Simulation summary

compound  symmetry  system  method  result
InSe (indium(II) selenide)  -  atomically thin sheet  r2SCAN+D4+SOC  electron affinity 4.2 eV
InGa2As3  #156  -  GFN1-xTB (tight binding)  volume 25 Å³ per atom
PbBrI  -  atomically thin sheet  r2SCAN  lowest optical phonon at the zone centre (negative if imaginary) 59.31 cm⁻¹
Al4N3F3  C2  +2% biaxial strain in the (001) plane  PBE  mean electron mass 0.33 electron masses